Calculated properties

ZrHfO4 (space group Pc), vacancy–H defect pair (Va_O–H_i), at an O site coordinated by 2 Hf and 2 Zr (mean distance 2.19 Å), magnetic moment 0 μB in charge state -1 and 1 μB in charge state -2, metastable configuration in charge state -2; r²SCAN (remark: one charge would lose its carrier to a band; such energies were too low in their lab check); vertical optical ionization energy, electron to the conduction band, initial charge state -2: 0.71 eV
rutile GeO2 (P42/mnm) containing 1.5×10²¹ cm⁻³ substitutional Mo on Ge sites (4.17% site fraction), neutral dopants in a periodic supercell, undoped r2SCAN lattice parameters, without SOC; LAK on r2SCAN geometries (remark: not checked against measurements); change in VBM energy due to doping, with the host atom cores as reference: -0.020 eV; Bloch spectral weight of the VB edge: 99 %; atom-projected weight of Mo at the valence band edge EV: 0.1 %; valence band edge spin splitting (minority minus majority): 0.009 eV; dopant-induced CB edge shift (host-core reference): 0.196 eV; retained spectral weight at the conduction band minimum (CBM): 94 %
OH-terminated m-ZrO2(-111) (4.5 bridging OH nm⁻²), C atom (bonded to H, 2 C and Co; one of 5 alike) of intact adsorbed CoCp(CO)2, θ = 0.75 nm⁻²; PBEsol ΔSCF on r2SCAN+rVV10 geometries (remark: not checked against measurements); core-level C 1s binding-energy shift (relative to C bonded to H, 2 C and Co in gaseous CoCp(CO)2): -0.56 eV
h-BN (space group P63/mmc), O–Si defect pair (ON–SiB), lattice parameters fixed at measured values, defect charge +1, total spin 1/2, approximate point group Cs; PBEsol on HSE06 geometries; spin population summed over all B atoms: 0.10 electrons; spin population summed over all N atoms: 0.28 electrons; spin population summed over all O atoms: 0.07 electrons; spin population summed over all Si atoms: 0.55 electrons
gas-phase ion-pair formation e⁻ + SiH(NMe2)3 → SiH(NMe2)2⁻ + NMe2⁺ (rearranged) + e⁻; PBE0-D3(BJ)//ωB97X-D3(BJ) (remark: not checked against measurements); Eth (thermochemical, 0 K): 8.87 eV
Si(100)-(2×1), with one I on each dimer atom, etch step (*Si)2(*SiI)SiI + H2O(g) → (*Si)2(*SiI)Si(OH) + HI(g) (H2O replacing I), 1.18 nm² cell; transition-state theory on r2SCAN+rVV10 (remark: this method missed its lab check on barriers; a higher saddle may lie on the way; includes the strain of a crowded layer); log10(r/s⁻¹) for barrier crossing per vacant site from the gas at 1 Torr and 25 °C: -11.2; log10(r/s⁻¹) for barrier crossing per vacant site from the gas at 1 Torr and 250 °C: -5.8; log10(r/s⁻¹) for barrier crossing per vacant site from the gas at 1 Torr and 600 °C: -2.9; base-10 logarithm of the first-order rate constant in s⁻¹ for reaction of the adsorbed reactant at 25 °C: -6.0; base-10 logarithm of the first-order rate constant in s⁻¹ for reaction of the adsorbed reactant at 250 °C: 0.4
H diffusion toward the bulk at the Mo(111) surface, without tunnelling corrections, from the most favourable surface site to the most favourable site in the first 2.15 Å below the surface, 1.9 H atoms/nm²; RPBE + harmonic transition-state theory on rescaled rev-vdW-DF2 geometries and vibrations (remark: the same calculation in rev-vdW-DF2 missed its lab check; run without spin, though it may be magnetic); log10 k (k in s⁻¹) at 200 °C: -3.4; log10 k (k in s⁻¹) at 300 °C: -0.6; log10 k (k in s⁻¹) at 400 °C: 1.4
chlorinated α-Al2O3(0001), with 5.1 terminal Cl and 5.1 bridging OH per nm², C atom (in C9H24HfN3; bonded to 3 H and C; one of 3 alike) of the adsorbed product of the step O-H* + Hf(NEtMe)4 → O-Hf(NEtMe)3* + HNEtMe, θ = 0.73 nm⁻²; r2SCAN ΔSCF on r2SCAN+rVV10 geometries (remark: not checked against measurements; the product may have lower forms); C 1s binding energy shift relative to C bonded to 3 H and one C in gas-phase Hf(NEtMe)4: 1.14 eV; initial-state contribution to the C 1s core-level shift relative to C bonded to 3 H and C in gaseous Hf(NEtMe)4: 2.01 eV; C 1s core-level shift, final-state (screening) term, referenced to C bound to 3 H and C in gaseous TEMAH: -0.87 eV